DFT results

crystal  space group  method  result
Ti6CuZn5 intermetallic  No. 65  r²SCAN  density of states at the Fermi energy 0.29 per eV per atom
Sc2Ag4Zn5 intermetallic  No. 69  r²SCAN  unscreened Drude ħω_p 3.96 eV; smallest eigenvalue of the unscreened plasma frequency tensor 3.45 eV; lowest bulk plasmon energy 10.51 eV; localized surface plasmon resonance quality factor −ε1/ε2 at 633 nm 0.62; αs (opaque sample) 35 %; luminous transmittance T_lum for a 10 nm thin film 32 %